Calculated properties

| compound | space group | method | interband ε$_2$ at 0.5 eV | interband ε$_2$ at 0.75 eV | interband ε$_2$ at 1 eV | interband ε$_2$ at 1.25 eV | interband ε$_2$ at 1.5 eV | interband ε$_2$ at 2 eV |
|---|---|---|---|---|---|---|---|---|
| RhAuZn$_2$ | P4/mmm | r²SCAN | 34 | 42 | 31 | 25 | 22 | 16 |